Calculated properties

At the r2SCAN+rVV10 on rescaled rev-vdW-DF2 geometries level, O in place of one Rh atom in the top plane of the stepped Rh(211) surface (O relaxes off the site) (remark: the same calculation in rev-vdW-DF2 missed its lab check on pure metals; the slab may have a lower magnetic state) shows an E_sub (O from H2O(g) − H2(g), Rh to Rh(s)) of 0.55 eV and an energy of segregation from the corresponding site 4.5 Å deep to this site (negative if favorable) of -3.08 eV.

At the RPBE on rescaled rev-vdW-DF2 geometries level, aluminum replacing one cobalt atom in the outermost layer of the (110) surface of CoSi2 terminated by cobalt and silicon (remark: the same calculation in rev-vdW-DF2 missed its lab check on pure metals) shows an Al_Co defect formation energy (μ_Al from solid Al, μ_Co from ferromagnetic bulk Co) of 0.75 eV and an energy of segregation from the corresponding site 3.8 Å deep to this site (negative if favorable) of -1.51 eV.

According to BEEF-vdW on rescaled rev-vdW-DF2 geometries, the Ti_Ir defect 1.8 Å below the Ir(100) surface (remark: the same calculation in rev-vdW-DF2 missed its lab check on pure metals; the real surface reconstructs, unlike this one) has a formation energy of substitutional Ti on the Ir site (referenced to the elemental solids) of -2.80 eV and an energy of segregation from the corresponding site 3.8 Å deep to this site (negative if favorable) of -0.47 eV.

At the RPBE on rescaled rev-vdW-DF2 geometries level, the Mo_Ni defect 3.3 Å beneath the Ni/Si-terminated (010) surface of NiSi (axes chosen so that b < a < c) (remark: the same calculation in rev-vdW-DF2 missed its lab check on pure metals) shows a Mo_Ni defect formation energy (μ_Mo from solid Mo, μ_Ni from ferromagnetic bulk Ni) of 1.41 eV and an energy of segregation from the corresponding site 5.0 Å deep to this site (negative if favorable) of -0.14 eV.

At the RPBE on rescaled rev-vdW-DF2 geometries level, substitutional Ni at the Nb site 4.1 Å below the Si-terminated NbSi2(10-12) surface (remark: the same calculation in rev-vdW-DF2 missed its lab check on pure metals) shows an E_sub (Ni replacing Nb, vs. solid Nb and FM solid Ni) of 2.27 eV.

At the r2SCAN+rVV10 on rescaled rev-vdW-DF2 geometries level, Cl in place of one Al atom 4.2 Å below the Al/Ru-terminated RuAl(110) surface (remark: the same calculation in rev-vdW-DF2 missed its lab check on pure metals; the slab may have a lower magnetic state) shows a Cl_Al defect formation energy with chemical potentials fixed by gas-phase HCl minus ½ H2 for Cl and the elemental solid for Al of 5.24 eV.

At the r2SCAN+rVV10 on rescaled rev-vdW-DF2 geometries level, the tetragonal MoSi2(110) surface (Mo/Si-terminated) containing one Ti-on-Si point defect at a depth of 2.3 Å (remark: the same calculation in rev-vdW-DF2 missed its lab check on pure metals) shows a formation energy of substitutional Ti on the Si site (referenced to the elemental solids) of 0.63 eV and an energy of segregation from the corresponding site 4.5 Å deep to this site (negative if favorable) of -0.23 eV.

At the RPBE on rescaled rev-vdW-DF2 geometries level, As substituting for one Si atom at a depth of 2.7 Å in Si-terminated IrSi(011) (axes chosen so that b < a < c) (remark: the same calculation in rev-vdW-DF2 missed its lab check on pure metals) shows a substitution energy of As for Si (As referenced to gas-phase AsH3 minus 3/2 H2, Si to solid Si) of 0.85 eV.

According to BEEF-vdW on rescaled rev-vdW-DF2 geometries, the S_Cu defect 2.1 Å below the Cu(111) surface (remark: the same calculation in rev-vdW-DF2 missed its lab check on pure metals) has an E_sub (S from H2S(g) − H2(g), Cu to Cu(s)) of 0.67 eV and an energy of segregation from the corresponding site 4.1 Å deep to this site (negative if favorable) of -0.08 eV.

According to rev-vdW-DF2, the Ge_Ru defect 4.4 Å below the Ru(10-11) surface (remark: this method missed its lab check on pure metals) has a formation energy of substitutional Ge on the Ru site (referenced to the elemental solids) of 0.28 eV.

At the BEEF-vdW on rescaled rev-vdW-DF2 geometries level, Al in place of one Cu atom 3.5 Å below the Al-terminated θ-CuAl2(001) surface (remark: the same calculation in rev-vdW-DF2 missed its lab check on pure metals) shows a formation energy of substitutional Al on the Cu site (referenced to the elemental solids) of 0.81 eV.

According to rev-vdW-DF2, the Ag_Al defect 4.1 Å beneath the Al/Co-terminated (110) surface of CoAl (remark: this method missed its lab check on pure metals) has a formation energy of substitutional Ag on the Al site (referenced to the elemental solids) of 2.88 eV.

At the r2SCAN+rVV10 on rescaled rev-vdW-DF2 geometries level, P in place of one Si atom in the top plane of the Si/Ti-terminated C54-TiSi2(131) surface (a < b < c setting) (remark: the same calculation in rev-vdW-DF2 missed its lab check on pure metals) shows a substitution energy of P for Si (P referenced to gas-phase PH3 minus 3/2 H2, Si to solid Si) of -1.11 eV and an energy of segregation from the corresponding site 4.6 Å deep to this site (negative if favorable) of -0.47 eV.

At the RPBE on rescaled rev-vdW-DF2 geometries level, Mg_Mo in the outermost atomic layer of Mo(100) (remark: the same calculation in rev-vdW-DF2 missed its lab check on pure metals) shows a formation energy of substitutional Mg on the Mo site (referenced to the elemental solids) of -1.20 eV.

According to r2SCAN+rVV10 on rescaled rev-vdW-DF2 geometries, substitutional Mg at the Si site 2.6 Å below the Si-terminated (011) surface of MnP-type RhSi (axes chosen so that b < a < c) (remark: the same calculation in rev-vdW-DF2 missed its lab check on pure metals) has a formation energy of substitutional Mg on the Si site (referenced to the elemental solids) of 1.34 eV and an energy of segregation from the corresponding site 4.2 Å deep to this site (negative if favorable) of -0.30 eV.

At the r2SCAN+rVV10 on rescaled rev-vdW-DF2 geometries level, Cu_Ta defect at a depth of 3.7 Å in N-terminated ε-TaN(10-11) (remark: the same calculation in rev-vdW-DF2 missed its lab check on pure metals) shows a formation energy of substitutional Cu on the Ta site (referenced to the elemental solids) of 4.63 eV.

At the rev-vdW-DF2 level, Ta substituting for one Si atom at a depth of 3.0 Å in Si-terminated NiSi2(111) (remark: this method missed its lab check on pure metals) shows a formation energy of substitutional Ta on the Si site (referenced to the elemental solids) of 0.55 eV and an energy of segregation from the corresponding site 4.6 Å deep to this site (negative if favorable) of -0.23 eV.